compound & space group & theory & nearest-neighbour Sn–Cl distance [Å] & nearest-neighbour Sr–Cl distance [Å] \\
\hline
Sr3SnCl8 & I4/mmm & r2SCAN+rVV10 & 2.98 & 3.00 \\